Calculated properties

- Y5Si4 (P21/c), (20-1) surface: DFT (r2SCAN) workfunction 3.30 eV
- CaGaGe (P63/mmc), (11-28) surface: DFT (r2SCAN) workfunction 3.87 eV
- YAlC (Cmcm), (011) slab: DFT (r2SCAN) workfunction 3.10 eV
- Zr4Ti3 (P63/m), (21-31) surface: DFT (r2SCAN) workfunction 3.64 eV
- SrAl$_{5}$ (P6/mmm), (11-21) slab: r2SCAN+rVV10 workfunction 3.80 eV
- HfTiZnN (P6$_{3}$mc), (10-10) slab: DFT (r2SCAN) workfunction 3.59 eV
- Zr$_{3}$AsTe$_{3}$ (P2$_{1}$/m), (001) slab: DFT (r2SCAN) workfunction 4.40 eV
- Ho2AlSi2 (Immm), (011) surface: DFT (r2SCAN) workfunction 3.54 eV